crystal	system	method	remark	result
(101) surface of α-cristobalite SiO₂ with a single-silanol density of 4.9 nm⁻²	Cl atom (in Cl4Ta; bonded to Ta) of the adsorbed product of the step O-H* + TaCl5 → O-TaCl4* + HCl, coverage 0.61 per nm²	r2SCAN ΔSCF on r2SCAN+rVV10 geometries	not checked against measurements; the product may have lower forms	ΔBE Cl 2p3/2 vs. gaseous TaCl₅ reference averaged over 5 Cl atoms bonded to Ta -0.58 eV; initial-state term of the Cl 2p3/2 core-level binding-energy shift relative to Cl with an Ta neighbour in gaseous TaCl₅, averaged over 5 such atoms 0.02 eV; screening contribution to the Cl 2p3/2 CLS with respect to Cl bonded to Ta in TaCl₅(g), averaged over 5 such reference atoms -0.60 eV
interstitial O in amorphous In-Ga-Zn oxide (In:Ga:Zn = 2:3:1)	at a site where it rests at charge 0 as a peroxide ion, with O bonded to Ga at 1.90 Å, In at 2.16 Å, and O bonded to Ga at 1.94 Å, Zn at 2.18 Å	HSE06 (relaxed in HSE06)	a learned potential made the glass; not checked against measurements, and a related check on crystals missed; one site in one model; includes a lasting rearrangement of the glass	defect correlation energy U_eff -0.66 eV